{"compound": "InGaO₃", "space_group": "Cmc2₁", "system": "+1.5% [100] uniaxial strain", "method": "HSE06+D3(BJ)", "minimum optical phonon frequency ω_min at the Γ point (imaginary modes negative) [cm⁻¹]": 76.92}
{"compound": "InSnSb", "space_group": "P6₃mc", "method": "PBEsol", "minimum optical phonon frequency ω_min at the Γ point (imaginary modes negative) [cm⁻¹]": 49.85}
{"compound": "Rh2CuAl", "space_group": "I4/mmm", "system": "on the lattice of Pt2CuAl", "method": "r²SCAN", "minimum optical phonon frequency ω_min at the Γ point (imaginary modes negative) [cm⁻¹]": 113.0}
{"compound": "Cd2Zn3SSe4", "space_group": "R3m", "method": "Stillinger-Weber (force field)", "minimum optical phonon frequency ω_min at the Γ point (imaginary modes negative) [cm⁻¹]": 40.57}